Simulation summary

| crystal | space group | method | remark | result | experiment |
|---|---|---|---|---|---|
| I1 Sb1 Sr1 Zn1 | R-3m | r²SCAN+rVV10 | - | DOS at the Fermi level (SOC included) 0.004 per eV per atom | - |
| C<sub>20</sub>H<sub>32</sub>O<sub>6</sub> | C2 | r²SCAN+rVV10 shifted to the HSE06 gap | - | direct absorption onset at α = 1 μm⁻¹ 5.59 eV; theoretical absorption onset relative to the band gap 0.08 eV; direct absorption onset at α = 10 μm⁻¹ 5.61 eV; coefficient of direct absorption for 589 nm light 0.00 per μm; ideal solar cell efficiency for a 0.5 μm thick absorber with direct absorption only 0.0 % | - |
| N1 Na5 O4 Os1 | Cmcm | r²SCAN shifted to the HSE06 gap | - | real part of the refractive index for E ∥ a at 589 nm 1.87; RI at 589 nm (along b) 1.97; refractive index n<sub>c</sub> at 589 nm 1.86 | - |
| Ba2 Ge3 Pt1 | Fmmm | r2SCAN meta-GGA | - | spectral reflectance R(λ) at 450 nm 40 %; spectral reflectance R(λ) at 550 nm 36 %; spectral reflectance R(λ) at 633 nm 40 %; spectral reflectance R(λ) at 650 nm 40 % | - |
| Sr2Mg4AgAu3 | P-4m2 | r2SCAN meta-GGA | - | real permittivity ε′ at 633 nm -15; imaginary part of the dielectric function at 633 nm 10 | - |
| Ba1 S1 Se2 Zr1 | P4/mmm | r²SCAN+rVV10 | - | formation enthalpy -1.95 eV/atom | - |
| Lu2 O6 W1 | P2/c | r2SCAN meta-GGA | - | dE_g/dP 2.9 meV/GPa; theoretical derivative of the band gap with respect to ln V -0.51 eV; theoretical logarithmic volume derivative of the minimum direct bandgap -0.48 eV; B 178 GPa | - |
| Rb2PuHCl6 | P-1 | r²SCAN+rVV10 shifted to the HSE06 gap | - | RI at 589 nm (35° from the c axis) 1.62; principal refractive index at 589 nm (58° from a) 1.64; principal refractive index at 589 nm (37° from a) 1.67 | - |
| Hf2 Mo1 O6 | P-1 | r²SCAN+U | - | hole effective mass at 19° from the a axis 1.3 m_e; hole effective mass m<sub>h</sub>* at 17° from the (001) normal 1.9 m_e; hole mass 12° off the (010) normal 6.4 m_e | - |
| Cu1 K1 Mg1 S2 | P2/c | r²SCAN shifted to the HSE06 gap | - | RI at 589 nm (almost normal to the bc plane) 2.06; RI at 589 nm (3° from the c axis) 2.09; RI at 589 nm (along b) 2.12 | - |
| Cu1 Pd1 Sn4 | I4/mcm | r2SCAN meta-GGA | - | Fermi-level DOS projected onto Pd 4d orbitals (per eV per Pd atom) 0.23; Fermi-level DOS projected onto Cu 3d orbitals (per eV per Cu atom) 0.085; Fermi-level DOS projected onto Sn 5s orbitals (per eV per Sn atom) 0.11; Fermi-level DOS projected onto Sn 5p orbitals (per eV per Sn atom) 0.29 | - |
| Mo1 Sn4 Ti1 | I4/mcm | r2SCAN meta-GGA | - | Ti 3d electron count per atom (filled states) 2.8; centroid of the occupied Ti 3d PDOS (E<sub>F</sub> = 0) -1.72 eV; Mo 4d electron count per atom (filled states) 5.6; centroid of the occupied Mo 4d PDOS (E<sub>F</sub> = 0) -1.98 eV; Sn 5s electron count per atom (filled states) 1.4; centroid of the occupied Sn 5s PDOS (E<sub>F</sub> = 0) -7.28 eV | - |
| SrMg2AuSn | I4mm | r2SCAN meta-GGA | metallic, and in good metals electrons carry most of the heat | bulk-to-shear modulus ratio 2.09; longitudinal sound velocity 3.76 km/s; transverse elastic wave velocity v<sub>t</sub> 2.03 km/s; average acoustic velocity 2.27 km/s; Debye temp. 229 K; minimum lattice thermal conductivity 0.50 W m⁻¹ K⁻¹ | - |
| Ag1 La2 Ru1 Zn1 | P2<sub>1</sub>/m | r2SCAN meta-GGA | - | average Bader volume of La 24.9 Å^3; average Bader volume of Ru 24.2 Å^3; average Bader volume of Ag 29.1 Å^3; average Bader volume of Zn 18.4 Å^3 | - |
| Ca1 O3 Ru1 | Pnma | r2SCAN meta-GGA | metallic, and in good metals electrons carry most of the heat | bulk-to-shear modulus ratio 2.34; longitudinal sound velocity 7.40 km/s; transverse elastic wave velocity v<sub>t</sub> 3.86 km/s; average acoustic velocity 4.32 km/s; Debye temp. 573 K; minimum lattice thermal conductivity 1.7 W m⁻¹ K⁻¹ | Debye temperature = 370 K (orthorhombic distorted perovskite, ceramic, calorimetric, from T^3 term, 3-10 K, thermal-relaxation calorimetry) |
| B4 Nb2 V1 | Immm | r2SCAN meta-GGA | - | shortest B–B bond length 1.71 Å; nearest-neighbour Nb–B distance 2.34 Å; nearest-neighbour V–B distance 2.39 Å | - |
| B5 H9 | I4mm | r²SCAN+rVV10 shifted to the HSE06 gap | - | real part of the refractive index at 589 nm with the electric field perpendicular to c 1.68; refractive index n<sub>c</sub> at 589 nm 1.63 | - |
| Cu1 In1 Rh2 | P4/mmm | r2SCAN meta-GGA | - | ω<sub>p</sub> 5.21 eV; rms Fermi velocity ⟨v_F²⟩^(1/2) 4.43 ×10⁵ m/s; electrical resistivity times electron MFP 9.08 ×10⁻¹⁶ Ω m²; ħω_p,min 4.47 eV; largest principal value of ω<sub>p</sub> 5.55 eV; product of resistivity and electron mean free path along the most favourable axis 7.95 ×10⁻¹⁶ Ω m² | - |
| AgCdInS3 | Cm | r²SCAN+rVV10 | - | dE_g/dP 29.1 meV/GPa; theoretical derivative of the band gap with respect to ln V -1.80 eV; theoretical logarithmic volume derivative of the minimum direct bandgap -1.69 eV; B 61.9 GPa | - |
| Mn1 Mo1 Si1 | P-62m | r2SCAN meta-GGA | - | magnetic polarization J 0.28 T; spin polarization of the density of states at the Fermi level 26 % | - |
| Ir2AuB2 | I4/mmm | r2SCAN meta-GGA | - | shortest B–B bond length 2.07 Å; nearest-neighbour Ir–B distance 2.11 Å; nearest-neighbour Ir–Au distance 2.90 Å | - |
| As4 Ni6 Sc1 | P-6m2 | r2SCAN meta-GGA | - | L* value 73; colour parameter a* 1; CIELAB yellow-blue coordinate b* 0.00; C* (CIELAB color) 1 | - |
| Pa1 Rb3 S6 Sc2 | C2/m | r²SCAN+rVV10 | - | atomic volume 25.2 Å³ per atom | - |
| S7 Sb2 Zr2 | Imm2 | r²SCAN+rVV10 | - | dE_g/dP 35.8 meV/GPa; theoretical derivative of the band gap with respect to ln V -0.24 eV; theoretical logarithmic volume derivative of the minimum direct bandgap 0.36 eV; B 6.6 GPa | - |
| Co1 Ge1 O6 Rh2 | R3 | r²SCAN+U | - | electron eff. mass (ab plane) 1.3 m_e; electron effective mass along the c axis 2.5 m_e | - |
| Pd1 Pt1 Rh1 Ti1 | Pmmm | r2SCAN meta-GGA | metallic, and in good metals electrons carry most of the heat | bulk-to-shear modulus ratio 2.10; longitudinal sound velocity 5.48 km/s; transverse elastic wave velocity v<sub>t</sub> 2.96 km/s; average acoustic velocity 3.30 km/s; Debye temp. 403 K; minimum lattice thermal conductivity 1.1 W m⁻¹ K⁻¹ | - |
| Au1 Pd3 | I4/mmm | r2SCAN meta-GGA | - | Pd spin moment magnitude (with SOC) 0.15 μB; spin contribution to the total magnetic moment with SOC 0.44 μB per formula unit | - |
| Au3 Ca3 Si1 | C2/m | r2SCAN meta-GGA | - | formation enthalpy -0.76 eV/atom | - |
| BaSr3Mg2 | P4mm | r2SCAN meta-GGA | - | nearest-neighbour Sr–Mg distance 3.61 Å; nearest-neighbour Ba–Mg distance 3.76 Å | - |
| PtCuZn4 | C2/m | r2SCAN meta-GGA | - | ρλ product along the least favorable axis 9.45 ×10⁻¹⁶ Ω m² | - |
| orthorhombic Lu<sub>2</sub>Mo<sub>3</sub>O<sub>12</sub> | - | r2SCAN meta-GGA | - | atomic volume 19.9 Å³ per atom | - |
| Nb12IrPt3 | Pmmm | r2SCAN meta-GGA | - | imaginary dielectric function ε<sub>2</sub> (interband only) at 0.5 eV 124; imaginary dielectric function ε<sub>2</sub> (interband only) at 0.75 eV 87; imaginary dielectric function ε<sub>2</sub> (interband only) at 1 eV 61; imaginary dielectric function ε<sub>2</sub> (interband only) at 1.25 eV 51; imaginary dielectric function ε<sub>2</sub> (interband only) at 1.5 eV 47; imaginary dielectric function ε<sub>2</sub> (interband only) at 2 eV 36 | - |